DFT results

When Mn2CrGeN (I4/mcm) is calculated with r²SCAN (remark: doubtful), the volume per atom is 11.9 A^3/atom.
We ran PBEsol+DMFT on Ti₂Ta₂Zn (Fmmm) and found that its maximum long-time d-shell magnetic moment in the paramagnetic phase is 0.307 μB, its largest unscreened (instantaneous) d-shell local moment is 1.687 μB and its effective mass enhancement is 1.197.